Computed values

Q: What does PBEsol give for Mg3HgSe4 [P-43m, cubic]?
A: The heat of formation is -0.95 eV/atom.